Simulation summary

HSE06 predicts that ThCr2Si2-type LaNi2As2 (-0.75% (001) biaxial strain) has a V/N of 16.8 Å³ per atom.
MS-B86bl gives Al1 As1 S1 Zn1 (space group R3m, #160) (-3.6% (0001) biaxial strain) a V/N of 20.6 Å³ per atom.